Simulation summary

HSE06 on r²SCAN+rVV10 geometries gives monoclinic ZrO2, space group P21/c, doped with strontium (6.25% of cation sites) and containing 3.12% compensating oxygen vacancies (clamped to the polar phase's (111) plane at +2% biaxial strain, in its own lowest orientation, one quasi-random Zr30Sr2O62 cell) (remark: not checked against measurements) a theoretical E_gap (counting any defect levels) of 4.9 eV.
HSE predicts that the tetragonal P42/nmc phase of Hf0.5Zr0.5O2 with 1.56% of the O sublattice left vacant without charge compensation (stress-free, one quasi-random Hf16Zr16O63 cell) (remark: not checked against measurements) has a theoretical E_gap (counting any defect levels) of 2.3 eV.